DFT results

β-cobalt sulfate(100) surface, top layer O, then S and 3 O by r2SCAN+U => energy of occupied surface states above the valence band maximum 0.68 eV, mean of the two principal surface stresses (tension positive) 0.7 N/m
Sr3Mg2Cu2As4 [P-3m1], (10-12) surface, ending in half a plane of Sr over Cu by r²SCAN => mean of the two principal surface stresses (tension positive) 0.2 N/m
Ce2N2Se [P-3m1], (10-10) surface, ending in half a plane of Se over CeN, from the bulk band edges by r²SCAN => ionisation energy 5.35 eV
LaAu2(SO4)4(10-1) surface [C2/m], top layer 2 O, then 2 O, 2 O and 2 S, from the bulk band edges by HSE => ionisation energy 8.01 eV